First-principles data

| Crystal | Symmetry | Case | Theory | Remark | Result |
|---|---|---|---|---|---|
| In4P2AsSb | P3m1 | - | GFN1-xTB (tight binding) | - | volume 28.6 Å^3/atom |
| Ba2Y2O5 | C2/m, No. 12 | - | r²SCAN | - | computed minimum direct band gap 3.503 eV |
| MnCo2Sn3 | Cmmm, No. 65 | under biaxial strain of +2% in the (100) plane, other dimensions fixed | r²SCAN | doubtful: the cells may be in different spin or electronic states, so their differences needn't come from the stated change | min. optical phonon freq. at Γ (imag. as negative) 86.99 cm^-1 |
| Mg6Ir2Cu | P-3m1, No. 164 | - | SCAN | - | N(E) within ~0.2 eV of EF 0.399 states/eV per atom |
| Cu2MgGeSSe3 | Cm | at 2 GPa | HSE | - | computed minimum direct band gap 1.553 eV |
| MgY2Se4 | R-3m | - | rVV10 | - | computed E_gap 1.51 eV |
| K2N2F | C2/m, No. 12 | - | GGA-PBEsol | - | volume 18.1 Å^3/atom |
| ordered In0.2Ga0.8P | I-4m2, No. 119 | with the lattice vectors of InGa4As5 | GGA-PBEsol | - | computed E_gap 0.56 eV |
| rutile tin dioxide | - | ε_biax = +3% in the (100) plane | PET-OMAD-S+D3(BJ) (machine-learned potential) | - | min. optical phonon freq. at Γ (imag. as negative) 141.6 cm^-1 |
| ZnCd3S2Se2 | Cm, No. 8 | - | vdW-DF2 | - | enthalpy of formation -0.71 eV atom⁻¹ |
| stannite copper manganese tin sulfide | - | - | HSE | - | volume 20.8 Å^3/atom |
| GeSi5 | Imm2, No. 44 | with the lattice vectors of SnSi5 | evGW0@PBEsol | - | computed E_gap 1.09 eV |
| TiRhSi | Pnma | - | GGA-PBEsol | - | bulk modulus 204 GPa |
| FeSi-type cobalt monosilicide | - | ε_[111] = +1.5%, uniaxial | vdW-DF2 | - | min. optical phonon freq. at Γ (imag. as negative) 139.3 cm^-1 |
| Ti2MoC2Si | P-6m2, No. 187 | - | MS-B86bl | - | volume 11.9 Å^3/atom |
| AgCu2Zn4 | I4/mmm, No. 139 | with the lattice vectors of MgCu2Zn4 | LDA | - | N(E) within ~0.2 eV of EF 0.230 states/eV per atom |